{"compound": "GaInMo2O8", "space_group": "Imm2", "system": "sheared by +4.5% between the [001] and [010] axes", "method": "MACE-MPA-0 (machine-learned potential)", "energy relative to the unstrained cell [meV/atom]": 6.254, "shear stress [GPa]": 3.744}
{"compound": "SnPb7Se8", "space_group": "Fm-3m", "system": "ε_biax = +1% in the (001) plane", "method": "rSCAN", "energy relative to the unstrained cell [meV/atom]": 2.439, "mean in-plane stress, positive in tension [GPa]": 1.351}
{"compound": "MgCd3S3Se", "space_group": "Pmmm", "system": "+1.5% biaxial strain in the (100) plane", "method": "r²SCAN", "energy relative to the unstrained cell [meV/atom]": 3.655, "mean in-plane stress, positive in tension [GPa]": 2.075}
{"compound": "PdCsO6Br", "space_group": "P312", "system": "ε_biax = +1.5% in the (11-20) plane", "method": "PBEsol", "energy relative to the unstrained cell [meV/atom]": 2.041, "mean in-plane stress, positive in tension [GPa]": 1.410}
{"compound": "SnGe4Se3Te2", "space_group": "I4mm", "system": "+2% (110) biaxial strain, out-of-plane dimension fixed", "method": "PBEsol", "energy relative to the unstrained cell [meV/atom]": 7.354, "mean in-plane stress, positive in tension [GPa]": 2.332}
{"compound": "In2AuTi3", "space_group": "P4/mmm", "system": "+3% (001) biaxial strain, out-of-plane dimension fixed", "method": "PET-OMat-S (machine-learned potential)", "energy relative to the unstrained cell [meV/atom]": 20.75, "mean in-plane stress, positive in tension [GPa]": 5.518}
{"compound": "Hf3SSe3Te2", "space_group": "Cm", "system": "ε_biax = -0.8% in the (100) plane", "method": "r2SCAN+D3(BJ)", "energy relative to the unstrained cell [meV/atom]": 0.821, "mean in-plane stress, positive in tension [GPa]": -0.545}
{"compound": "CuMn3", "space_group": "Pmmn", "system": "[001] axis strained by -2.25%, remaining dimensions unchanged", "method": "MACE-MPA-0 (machine-learned potential)", "energy relative to the unstrained cell [meV/atom]": 3.627, "uniaxial stress, positive in tension [GPa]": -4.117}